First-principles data

- SiH3(NMe2) adsorbed on bare β-Mo2N(001), 0.69 intact molecules per nm²: r2SCAN+rVV10 (remark: partly dissociated, with a bond stretched by over 18%; the surface is metastable, as it has a lower form; at best metastable, as a reacted form is lower in r2SCAN+rVV10) shortest Si(adsorbate)-Mo(surface) bond length 2.48 angstrom, shortest N(adsorbate)-Mo(surface) bond length 2.42 angstrom, shortest H(adsorbate)-Mo(surface) bond length 1.82 angstrom, largest Δd(Si-H) on adsorption 0.300 angstrom, largest Δd(Si-N) on adsorption 0.117 angstrom, largest Δd(C-N) on adsorption 0.022 angstrom
- reaction of adsorbed NH$_{3}$ with adsorbed O to give adsorbed NH$_{2}$ and OH on the Si-terminated hexagonal MoSi$_{2}$(10-11) surface: harmonic transition-state theory on rev-vdW-DF2 (remark: this method missed its lab check on barriers) log10 of the reverse rate constant in s⁻¹ at 300 °C, per site at unit coverages 9.6
- (benzene)(1,3-cyclohexadiene)ruthenium adsorbed on amorphous SiO2 with 2.1 OSiMe3 and 2.1 OH per nm², 0.69 intact molecules per nm²: ωB97M-V//r2SCAN+rVV10 (remark: not checked against measurements; one small patch, and a learned potential made the glass; the surface is metastable, as it has a lower form) adsorption energy (negative if bound) -0.91 eV
- Ru at the Mo(110)/TiN(001) coincidence interface, most stable site, solute coverage 1 atom per 0.84 nm², 12:10 coincidence cell, 26.2° rotation, TiN strained -1.9% and -4.1%: DFT-r2SCAN (remark: an idealized interface, with no sites tried inside the TiN) shortest Ru–N interatomic distance involving the solute 2.10 angstrom, shortest Ru–Mo interatomic distance involving the solute 2.61 angstrom, shortest Ru–Ti interatomic distance involving the solute 2.72 angstrom, Ru solute charge from Bader analysis -0.73 e, ruthenium solute atomic volume from Voronoi analysis 16.2 Å3